According to PBE0-D3(BJ)//ωB97X-D3(BJ), the gas-phase dissociation VMe → V + CH3 (remark: not checked against measurements; a ground state's spin is unsure) has a bond dissociation energy at 0 K of 2.63 eV.